Crystal  Theory  Remark  Nearest-neighbor Ta distance at the lowest-energy site [Å]  Adatom height at the lowest-energy site, relative to the outermost atom of the clean surface [Å]  Bader charge at the lowest-energy site [e]  Hirshfeld spin moment (absolute value) of the adsorbed atom at its global-minimum adsorption site [μB]
a single Ru adatom on Ta(110) with Sb in a quarter of its top layer  r2SCAN+rVV10  probably depends on the cell's size; the added element's arrangement is assumed  2.43  1.35  -0.87  0.00